Simulation summary

Calculations on CuP$_2$Si (I-42d) with PET-OMAD-S (machine-learned potential) yield a bulk modulus of 101 GPa. With r²SCAN+SOC, we obtain for TiPt6Ga (P4/mmm) a density of states within about 0.4 eV of the Fermi level of 0.467 states/eV per atom. With r2SCAN, we obtain for Mo4ReS9Te (Cm) a net magnetic moment of 0.04 μB per atom. Calculations on a neutral zinc-site vacancy (V$_{Zn}$) (site 4 of 5) in CdSe$_2$Te$_6$Zn$_7$ (Pmm2) (32-atom cell, from the pure elements) with r2SCAN yield a formation energy of 2.79 eV. Calculations on germanium substituting for aluminum (Ge$_{Al}$) in strontium aluminum telluride (SrAl$_2$Te$_4$) (Cccm) (1 in 8) with BEEF-vdW (remark: doubtful: it includes the strain energy of another functional's geometry) yield a substitution energy of 1.40 eV. With HSE06, we obtain for tin substituting for aluminum (Sn$_{Al}$) in iron aluminum silicide (Fe$_4$AlSi$_3$) (P4/mmm) (1 in 4) (remark: doubtful: it includes the strain energy of another functional's geometry) a substitution energy of 3.08 eV. Calculations on MnCoGa2 (P4/mmm) with r2SCAN (remark: doubtful) yield a density of states within about 0.4 eV of the Fermi level of 0.502 states/eV per atom, a spin polarisation near the Fermi level of -12.04 % and a largest spin moment on one atom of 3.377 μB. Calculations on chlorine substituting for oxygen (Cl$_{O}$) (site 5 of 7) in BaO$_{14}$P$_4$V$_2$ (P-1) (1 in 28) with LDA (remark: doubtful: it includes the strain energy of another functional's geometry) yield a substitution energy of 3.77 eV. With AM05, we obtain for a neutral niobium antisite on the tellurium site (Nb$_{Te}$) in lithium niobium telluride (LiNbTe$_2$) (P6$_3$/mmc) (32-atom cell) (remark: doubtful: the moment doesn't fit the electron count, so bands are partly filled on this k-mesh) a calculated gap between filled and empty levels of 0.000 eV. With PET-OMat-S (machine-learned potential), we obtain for lithium substituting for zinc (Li$_{Zn}$) in HfPdZn$_4$ intermetallic (P6/mmm) (1 in 24) a substitution energy of 0.13 eV. Calculations on a neutral Al-on-C antisite (next to 6 W) in NbWAlC (P-3m1) (32-atom cell) with HSE12s yield a density of states within about 0.4 eV of the Fermi level of 0.319 states/eV per atom. With LDA, we obtain for Y2ScInN4 (C2/m) a calculated widest gap near the Fermi level of 0.794 eV and a calculated gap between filled and empty levels of 0.794 eV.